Computed values

ordered MgSbS2Br0.5Cl0.5 (space group Cm) was studied in HSE, where its Γ-point frequency of the computational cell's topmost phonon branch equals 353.5 cm^-1 and its MgSbS2Br–MgSbS2Cl mixing energy (C2/m endmembers as reference) equals -1.181 meV/atom.
RaZrO3 (space group Pm-3m) was studied in r²SCAN, where its Γ-point frequency of the computational cell's topmost phonon branch equals 763.0 cm^-1.
Cr3Si-type V3Ge was studied in PET-OMat-S (machine-learned potential), where its Γ-point frequency of the computational cell's topmost phonon branch equals 253.0 cm^-1.
Within r²SCAN, ordered Cd0.25Hg0.5Zn0.25Te0.5S0.5 (space group Amm2) is found to have a Γ-point frequency of the computational cell's topmost phonon branch of 258.6 cm^-1 and a CdHg2ZnTe4–CdHg2ZnS4 mixing energy (Amm2 endmembers as reference) of 44.10 meV/atom.
Within GGA-PBEsol, K4Ca4Bi3As (space group I4mm) is found to have a Γ-point frequency of the computational cell's topmost phonon branch of 227.5 cm^-1 and a KCaAs–KCaBi mixing energy (P4/nmm endmembers as reference) of 6.209 meV/atom.
Within r2SCAN+D3(BJ), AlSe2 (space group P-1) is found to have a Γ-point frequency of the computational cell's topmost phonon branch of 465.5 cm^-1.
Within PET-OMat-S (machine-learned potential), BaAu5 (space group P6/mmm) is found to have a Γ-point frequency of the computational cell's topmost phonon branch of 154.1 cm^-1.
ordered Sn0.25Si0.625Ge0.125 (space group Pm) was studied in r²SCAN, where its Γ-point frequency of the computational cell's topmost phonon branch equals 473.3 cm^-1 and its SnGe3–SnSi3 mixing energy (Pmn21 endmembers as reference) equals 5.067 meV/atom.
Within r²SCAN, Cs2HfBr4I2 (space group I4/mmm) is found to have a Γ-point frequency of the computational cell's topmost phonon branch of 193.5 cm^-1.
KRb2ScCl6 (space group R-3) was studied in r²SCAN, where its Γ-point frequency of the computational cell's topmost phonon branch equals 292.8 cm^-1 and its K3ScCl6–Rb3ScCl6 mixing energy (R-3 endmembers as reference) equals -12.95 meV/atom.
Within rVV10, SrK2O2 (space group C2/m) is found to have a Γ-point frequency of the computational cell's topmost phonon branch of 373.9 cm^-1.
Fr2KIBr2 (space group C2/m) was studied in r²SCAN, where its Γ-point frequency of the computational cell's topmost phonon branch equals 125.1 cm^-1 and its Fr2KI3–Fr2KBr3 mixing energy (P-3m1 endmembers as reference) equals 5.711 meV/atom.